1. orthorhombic As2 Ba1 Mg2 in Fddd, #70: PBEsol (remark: without LO-TO splitting) ω_max(Γ) 315 cm^-1
2. orthorhombic As2 Zn1 in Pna21, #33: PET-MAD-S 1.6 (machine-learned potential) (remark: without LO-TO splitting) ω_max(Γ) 260 cm^-1